crystal	symmetry	method	remark	result
Zr2AlN	R-3m	PET-OMAD-S (machine-learned potential)	-	Hill-averaged shear modulus G_H 74.49 GPa; Hill-averaged Young's modulus 187.8 GPa; C11 251.2 GPa; C12 73.53 GPa; C13 72.15 GPa; C33 240.4 GPa
intermetallic Ti₄PtLi	P4/mmm	BEEF-vdW	-	theoretical energy band gap 0.0 eV
intermetallic Pd₃Ag₂Sn	P2/m	DFT-PBEsol	-	theoretical energy band gap 0.0 eV
Ag₂Hg₂P₂Se₇S	P1	rMS-RPBEl	doubtful: it includes the strain energy of another functional's geometry	ΔH_mix relative to AgHgPS₄ (Pc) and AgHgPSe₄ (Pc) 1.555 meV per atom